{"compound": "Ti2Al", "space_group": "I4/mmm", "system": "neutral H interstitial, 27-atom cell", "method": "vdW-DF3-opt2", "DOS near EF (about ±0.4 eV) [states/eV per atom]": 0.900}
{"compound": "HfZr₃Bi₄", "space_group": "#59", "system": "neutral missing zirconium atom (next to 6 Bi, 1 Hf and 3 Zr), 32-atom supercell", "method": "DFT-HSE06", "DOS near EF (about ±0.4 eV) [states/eV per atom]": 0.487}
{"compound": "Ni₁₂Sn₃Bi", "space_group": "#123", "method": "DFT-HSE06", "DOS near EF (about ±0.4 eV) [states/eV per atom]": 0.293}
{"compound": "TaNbWAl₉", "space_group": "#42", "system": "neutral tungsten-on-aluminum antisite defect (next to 8 Al, 2 Nb and 2 Ta), 36-atom supercell", "method": "rMS-RPBEl", "DOS near EF (about ±0.4 eV) [states/eV per atom]": 0.359}
{"compound": "NbSi₇C₈", "space_group": "#115", "method": "DFT-r2SCAN", "DOS near EF (about ±0.4 eV) [states/eV per atom]": 0.264}
{"compound": "Y₂AgCu₄Ga₃", "space_group": "#115", "system": "neutral missing gallium atom (5-fold site), 30-atom supercell", "method": "HISS", "DOS near EF (about ±0.4 eV) [states/eV per atom]": 0.406}
{"compound": "Ba₂SrRuSb₂O₆", "space_group": "#164", "method": "DFT-HSE06", "DOS near EF (about ±0.4 eV) [states/eV per atom]": 0.220}
{"compound": "InCu₃O₂", "space_group": "#72", "method": "DFT-HSE06", "DOS near EF (about ±0.4 eV) [states/eV per atom]": 0.048}
{"compound": "Mg₂NbIn", "space_group": "#123", "method": "HISS", "DOS near EF (about ±0.4 eV) [states/eV per atom]": 0.268}
{"compound": "SrPd₂Bi", "space_group": "#33", "method": "MS1", "DOS near EF (about ±0.4 eV) [states/eV per atom]": 0.321}
{"compound": "Nb8Fe2PdSb4", "space_group": "C2", "system": "Ti substituting for Nb, 1 in 16", "method": "DFT-PBEsol", "DOS near EF (about ±0.4 eV) [states/eV per atom]": 0.792}
{"compound": "SrRh2P2", "space_group": "I4/mmm", "method": "r2SCAN-L", "DOS near EF (about ±0.4 eV) [states/eV per atom]": 0.684}